According to r2SCAN with HSE06 band edges, Al on Ge's site in CaGeO3 in P-1 (site 2i at 0.48 0.44 0.81) (remark: further charges may be stable) has a zero-phonon line for electron capture in charge state 0 of 3.90 eV, an E$_{rel}$ (e⁻ capture at q = 0) of 1.36 eV, a mean phonon energy E$_{ph}$ for capture of an electron by the 0 charge state of 56 meV, a lower-bound estimate of the Huang–Rhys parameter S for electron trapping in charge state 0 of 24.5, a classical activation energy for non-radiative electron capture by a centre of charge 0 of 1.18 eV and a photoluminescence peak energy for radiative recombination of a conduction-band electron with the defect in charge state 0 of 2.54 eV.